First-principles data

## initially bare 4H-SiC(11-20), after adsorbing 14.9 H per nm², removal of one surface atom as SiH(g), 1.07 nm² cell
r²SCAN+rVV10 results
remark: not checked against measurements; an upper bound
minimum removal energy over the sites sampled, any ligands coming from the surface: 9.56 eV